Computed values

| crystal | symmetry | system | method | result |
|---|---|---|---|---|
| Co-Pt-Cu compound CoPtCu | P4/nmm, #129 | - | LDA | net spin moment 0.63 μB/atom |
| Pb2CdSe3 | P-3m1 | - | LDA | C33 88.74 GPa; C44 34.10 GPa; Hill-averaged Poisson ratio 0.326; polycrystalline P-wave velocity 3.455 km/s; aggregate shear-wave velocity VS 1.757 km/s; θD from the mean sound velocity 199.6 K |
| α-AgGaO2 | R-3m | -2% uniaxial strain along [0001] | r2SCAN | lowest Γ-point phonon frequency excluding acoustic modes (imaginary reported as negative) 84.24 cm-1 |
| Cs2GeCl5I | I4mm, #107 | +1.5% biaxial strain parallel to (110), zero out-of-plane strain | PBEsol | computed minimum direct band gap 1.127 eV |